GaN, pair made of an Al substitutional on Ga and a Zn substitutional on Ga (Al_Ga–Zn_Ga), charge 0, spin 1/2, about C1 symmetry, nucleus: Ga with 4 N at 1.93 to 1.96 Å, 1.95 Å from the atom with the most spin, the 2nd highest in isotropic coupling's size of 3 such
functional: hybrid DFT (HSE06)
remark: the isotropic part lacks core polarization
isotropic ⁶⁹Ga hyperfine coupling a: -89.8 MHz
axial ⁶⁹Ga hyperfine coupling b (A∥ = a + 2b): 1.49 MHz